First-principles data

* BaAu2AgGa in I-4m2: PET-OMAD-S (machine-learned potential) bulk modulus 67 GPa
* Mg2Cd2HgTe5 in Imm2, (100) surface, 6.9 Å film: r²SCAN theoretical Eg (direct) 2.096 eV
* Au8Zn2Sn(110) slab in C2/m, film 7.7 angstroms in thickness: mBEEF (remark: doubtful: it includes the strain energy of another functional's geometry) surface formation energy 0.69 J/m^2
* orthorhombic perovskite BaPbO3, neutral Pb_Ba center, supercell size: 30 atoms, reference: pure elements: GGA-PBEsol energy of formation 4.06 eV
* Na2ZrTeO6 in R-3: MGGAC optical absorption threshold at 10 per micron 5.389 eV, reflectivity at 589 nm 9.511 %, refractive index n (λ = 589 nm) 1.892, k at 589 nm 0.000, refractive index n (λ = 193 nm) 2.234, k at 193 nm 0.838
* Co2Cu2In2BiSb in Pm: GGA-PBEsol enthalpy of formation 0.09 eV/atom
* InCr4CoSe8 in F-43m, neutral Co-on-Se antisite (next to 1 Co and 3 Cr), 28-atom cell: N12 (remark: doubtful) N(E) within ~0.4 eV of EF 0.508 states/eV per atom, degree of spin polarisation around EF 60.65 %, cell spin magnetic moment 18.48 μB, highest spin moment of any atom 2.836 μB
* SnWSe4 in P2/m: rSCAN N(E) within ~0.4 eV of EF 0.422 states/eV per atom
* CuNb2O6(100) slab in P-1, film 14.6 angstroms in thickness: r²SCAN (remark: not the ground state) highest spin moment of any atom 0.689 μB
* Zr2PdH2(100) slab in I4/mmm, film 6.3 angstroms in thickness: r²SCAN WF 3.95 eV
* V6GeSb in Pm-3, Si substituting for Ge, 1 in 4: AM05 N(E) within ~0.4 eV of EF 1.141 states/eV per atom
* Ti6ZnBi in Pm-3, Mg substituting for Bi, 1 in 4: r²SCAN (remark: doubtful: the average over energy may be far from the value at the Fermi level itself, and can even change the other way) N(E) within ~0.4 eV of EF 1.308 states/eV per atom
* TaNb6Mo2 in C2/m, (001) surface, 9.2 Å film: MS1 N(E) within ~0.2 eV of EF 1.039 states/eV per atom
* AuAsTe, (010) slab, with a thickness of about 8 Å, orientation given in the ordered crystal's own axes: HSE03 theoretical energy band gap 0.00 eV
* H6PNO4 in I-42d, Ge_P center, 1 out of 4: PBEsol+D3(BJ) (remark: doubtful: the cell's symmetry or starting geometry may have kept it from a lower structure) highest spin moment of any atom 0.095 μB
* NbWMo2(010) slab in Immm, film 9.0 angstroms in thickness: vdW-DF3-opt2 WF 4.79 eV
* NaAgIn2Te4(100) slab in I-42m, film 12.8 angstroms in thickness: HSE EA 4.19 eV
* FeCo5 in P4/mmm: rev-vdW-DF2 N(E) within ~0.2 eV of EF 1.101 states/eV per atom, degree of spin polarisation around EF -63.06 %, highest spin moment of any atom 2.397 μB
* YRhBi2(100) slab in P4/nmm, film 6.8 angstroms in thickness: BEEF-vdW WF 4.17 eV
* InSb: r²SCAN lattice parameter a 6.560 Å [lab value: a = 6.48 Å (cubic)]
* NaTaN2(110) slab in I-42d, film 3.8 angstroms in thickness: DFT-LDA valence band maximum below the vacuum level 4.37 eV
* Pb4SnSTe4 in Cm: GGA-PBEsol theoretical Eg (direct) 0.375 eV
* Ba4HfO6 in R-3c, La substituting for Ba (6-fold site), 1 in 16: DD-RSH-CAM (remark: doubtful: the cells may be in different spin or electronic states, so their differences needn't come from the stated change) theoretical widest gap in the density of states around EF 4.809 eV
* wakefieldite (YVO4), Sc_Y center, 1 out of 6: GGA-PBEsol substitution energy E_sub 1.13 eV